First-principles data

crystal	space group	system	observed	functional	remark	surface energy σ [J m⁻²]
AlIn2NP2	P3m1	(11-20) face, 7.7 Å slab	-	PBE+D3(BJ)	doubtful: it includes the strain energy of another functional's geometry	0.86
AlGaSb2	P3m1	(11-20) face, 8.8 Å slab	-	r2SCAN meta-GGA	doubtful: it includes the strain energy of another functional's geometry	0.53
α-quartz silicon(IV) oxide	-	(0001) face, 5.5 Å slab	SiO2 (quartz, P3121): mean surface energy 0.78 J/m² (powder)	DFT (PBEsol)	-	2.39
chalcopyrite CuAlSe2	I-42d	(110) surface, 5.9 Å film	-	DFT (PBE)	doubtful: it includes the strain energy of another functional's geometry	0.37